Computed values

1. Zn5AgSc4 in P4/mmm, tetragonal, neutral H interstitial, 40-atom cell: r2SCAN meta-GGA maximum host-atom displacement Δr_max 0.224 Å